Calculated properties

substitutional Ti on the Ru site at the Σ5(310)[001] symmetric tilt grain boundary of CsCl-type RuAl, 1.18 solute atoms/nm² | r2SCAN (remark: not checked against measurements) | ΔE_seg, most stable site, referenced to the like site in bulk RuAl (negative for binding) -1.50 eV